At the DFT (r2SCAN) level, Ti₂V₇Fe (P4/mmm) shows a volume of 14 Å³/atom.
According to DFT-PBE, MgCuGe (P4/nmm) has a volume of 17 Å³/atom.